First-principles data

Formula & Space group & System & Functional & Result \\
\hline
CsSe4S5 & P-1 & - & r2SCAN+rVV10 & volume 30 Å³ per atom \\
Ca2Al6O11 & C2/m & - & DFT (r2SCAN) & net spin moment 0.0 μB/atom \\
C3Li4 & C2/m, no. 12 & - & r2SCAN+rVV10 & volume 10 Å³ per atom \\
BrI4NaSn2 & Cmcm, no. 63 & - & DFT (r2SCAN) & E_f -0.8 eV atom⁻¹ \\
CoFeMn & P21/m, no. 11 & - & DFT (r2SCAN) & E_f 0.0 eV atom⁻¹ \\
Si2TcTi2 & P4/mbm, no. 127 & - & DFT (r2SCAN) & net spin moment 0.0 μB/atom \\
Ga3Hg2La & Cmcm, no. 63 & (150) slab & DFT (r2SCAN) & specific surface energy 0.6 J/m² \\
BiGa2Mg3Rh6 & I4/mmm, no. 139 & - & DFT (r2SCAN) & ρ_calc 9.01 g/cm³; E_hull (compound itself excluded from the hull) 82 meV per atom; cohesive energy (E_coh) 4.35 eV atom⁻¹; D(EF) 0.37 per eV per atom \\